Calculations on AuCu3-type LaPd3 with DFT (PBE) (remark: doubtful) yield a density of states within about 0.2 eV of the Fermi energy of 0.254 states/eV per atom.
Calculations on hexagonal Au2Ag (P63/mmc) with DFT (PBE) yield a density of states within about 0.2 eV of the Fermi energy of 0.261 states/eV per atom.
Calculations on tetragonal PbSb (P4/mmm) with r2SCAN+rVV10 yield a density of states within about 0.2 eV of the Fermi energy of 0.592 states/eV per atom.
Calculations on GeY2O4 (I4/mmm) with r2SCAN meta-GGA yield a density of states within about 0.2 eV of the Fermi energy of 0.262 states/eV per atom.
Calculations on tetragonal MoGeSi (I4mm) (biaxially strained by +3% in the (001) plane, cell otherwise fixed) with DFT (PBEsol) (remark: doubtful) yield a density of states within about 0.2 eV of the Fermi energy of 0.124 states/eV per atom.
Calculations on trigonal SnPt2Se6 (P-3m1) with r2SCAN+D3(BJ) yield a density of states within about 0.2 eV of the Fermi energy of 0.089 states/eV per atom.
With DFT (PBE), we obtain for trigonal RuS2 (P-3m1) a density of states within about 0.2 eV of the Fermi energy of 1.148 states/eV per atom, a ⟨v_F⟩ of 2.461 10⁵ m/s, a degree of spin polarisation around E_F of -19.36 % and a maximum local spin moment of 0.434 μ_B.
Calculations on Sr2NbTiO6 (I4/m) with DFT (PBE) yield a density of states within about 0.2 eV of the Fermi energy of 0.226 states/eV per atom.
With SCAN, we obtain for hexagonal Eu2AgCuAs2 (P-6m2) (same cell size and shape as Eu2AgCuP2) (remark: doubtful) a density of states within about 0.2 eV of the Fermi energy of 0.662 states/eV per atom and a degree of spin polarisation around E_F of 95.97 %.
Calculations on cubic Mg2AgZn (Fm-3m) with rev-vdW-DF2 yield a density of states within about 0.2 eV of the Fermi energy of 0.273 states/eV per atom, a ⟨v_F⟩ of 12.89 10⁵ m/s, a G_Hill of 22.98 GPa, an E_VRH of 60.73 GPa, an elastic constant C11 of 66.28 GPa and an elastic constant C12 of 51.72 GPa.
Calculations on tetragonal MoReB2 (I41md) with DFT (PBE) yield a density of states within about 0.2 eV of the Fermi energy of 0.584 states/eV per atom.
Calculations on trigonal TaMoS3Te (P3m1) with DFT (PBEsol) yield a density of states within about 0.2 eV of the Fermi energy of 0.527 states/eV per atom.
Calculations on monoclinic TiNbGe2Si2 (C2) (+0.5% uniaxial deformation along [100]) with DFT (PBEsol) yield a density of states within about 0.2 eV of the Fermi energy of 0.275 states/eV per atom, an energy difference ΔE with respect to the unstrained lattice of 0.328 meV per atom and a σ_uniaxial (tensile > 0) of 1.474 GPa.
Calculations on hexagonal AuCoIn (P63/mmc) with DFT (PBE) yield a density of states within about 0.2 eV of the Fermi energy of 0.962 states/eV per atom, a degree of spin polarisation around E_F of -49.49 % and a maximum local spin moment of 0.799 μ_B.
Calculations on beta-Pd3Mg (Pm-3m) with DFT (PBE) yield a density of states within about 0.2 eV of the Fermi energy of 0.952 states/eV per atom and a ⟨v_F⟩ of 3.170 10⁵ m/s.
With DFT (PBEsol), we obtain for TlGaBi2 (P4/mmm) (+2% biaxial strain in the (001) plane, other dimensions held) (remark: doubtful) a density of states within about 0.2 eV of the Fermi energy of 0.453 states/eV per atom, a ⟨v_F⟩ of 6.257 10⁵ m/s and an energy difference ΔE with respect to the unstrained lattice of 6.880 meV per atom.
With DFT (PBEsol), we obtain for hexagonal ThRu3Si2 (P6/mmm) (biaxially strained by +3% in the (11-20) plane, cell otherwise fixed) a density of states within about 0.2 eV of the Fermi energy of 0.755 states/eV per atom, an energy difference ΔE with respect to the unstrained lattice of 41.77 meV per atom and an avg. in-plane stress (+ = tension) of 12.73 GPa.
Calculations on InBSb2 (P3m1) (+0.8% biaxial strain in the (11-20) plane) with DFT (PBEsol) yield a density of states within about 0.2 eV of the Fermi energy of 0.269 states/eV per atom, a ⟨v_F⟩ of 4.938 10⁵ m/s, an energy difference ΔE with respect to the unstrained lattice of 0.989 meV per atom and an avg. in-plane stress (+ = tension) of 0.807 GPa.
Calculations on a sheet of HfSnSe2Te2 (biaxial strain ε_∥ = -3%) with RPBE yield a density of states within about 0.2 eV of the Fermi energy of 0.248 states/eV per atom.
Measurements on PtMn3 (Pm-3m) find an ordered moment of 3 μB (cubic, for Mn, 77 K). Calculations on cubic PtMn3 (Pm-3m) with rVV10 (remark: not the ground state) yield a density of states within about 0.2 eV of the Fermi energy of 1.229 states/eV per atom, a degree of spin polarisation around E_F of 15.54 % and a maximum local spin moment of 0.721 μ_B.
In the lab, KCoF3 (Pm-3m) shows an ordered moment of 3.3 μB (perovskite, for Co). Calculations on perovskite KCoF3 with SCAN yield a density of states within about 0.2 eV of the Fermi energy of 0.920 states/eV per atom, a degree of spin polarisation around E_F of -100 % and a maximum local spin moment of 2.760 μ_B.
With DFT (PBEsol), we obtain for PtCrO2 (R-3m) (remark: not the ground state; doubtful) a density of states within about 0.2 eV of the Fermi energy of 0.170 states/eV per atom and a degree of spin polarisation around E_F of 5.17 %.
With DFT-LDA, we obtain for hexagonal MoNbSe4 (P-6m2) a density of states within about 0.2 eV of the Fermi energy of 0.474 states/eV per atom.
With DFT (PBEsol), we obtain for HfSnSe4 (Cmmm) a density of states within about 0.2 eV of the Fermi energy of 0.261 states/eV per atom.
With revPBE, we obtain for rhombohedral Mg2NbGeO6 (R3) a density of states within about 0.2 eV of the Fermi energy of 0.466 states/eV per atom.
Calculations on orthorhombic ordered Sn0.25Si0.75 (Pmma) with DFT-LDA yield a density of states within about 0.2 eV of the Fermi energy of 0.157 states/eV per atom.
Calculations on tetragonal LaYNi2O6 (P4/mmm) with TPSS yield a density of states within about 0.2 eV of the Fermi energy of 0.230 states/eV per atom.
Calculations on tetragonal NbSiP (P4/nmm) (same cell size and shape as NbSiAs) with r2SCAN meta-GGA yield a density of states within about 0.2 eV of the Fermi energy of 0.239 states/eV per atom, a G_Hill of 77.46 GPa, an E_VRH of 193.8 GPa, an elastic constant C11 of 275.8 GPa, an elastic constant C12 of 55.68 GPa and an elastic constant C13 of 52.81 GPa.
Calculations on tetragonal Na2ScBiSb (P4/nmm) (under an applied pressure of 2 GPa) with DFT (PBEsol) yield a density of states within about 0.2 eV of the Fermi energy of 0.863 states/eV per atom.
With DFT (PBE), we obtain for nisbite (NiSb2) (biaxially strained by +2.4% in the (001) plane, cell otherwise fixed) a density of states within about 0.2 eV of the Fermi energy of 0.473 states/eV per atom and an avg. in-plane stress (+ = tension) of 4.367 GPa.
Calculations on tetragonal AgInTe2 (P4/mmm) with DFT (PBE) yield a density of states within about 0.2 eV of the Fermi energy of 0.477 states/eV per atom, a ⟨v_F⟩ of 7.422 10⁵ m/s and a relative energy E_rel (reference: R3m structure) of 87.84 meV per atom.
Calculations on tetragonal CuI2 (P4/mmm) with DFT-LDA (remark: doubtful) yield a density of states within about 0.2 eV of the Fermi energy of 0.586 states/eV per atom.